r2SCAN+rVV10 gives a ferroelectric Pca2_1 Hf0.5Zr0.5O2(001) film sandwiched between Zr-terminated ZrN(111) electrodes under short-circuit conditions (8 cation planes thick, ordered alloy, rock-salt ZrN strained to fit the film, abrupt single-domain model, polarization counted from cubic fluorite, at the interface that the polarization points away from) (remark: not checked against measurements; the electrode is strained by up to 6.7%) an areal density of contacts from the film's Zr to the electrode's Zr of 11.4 per nm², a shortest length of contacts from the film's Zr to the electrode's Zr of 3.08 Å and a mean length of contacts from the film's Zr to the electrode's Zr of 3.49 Å.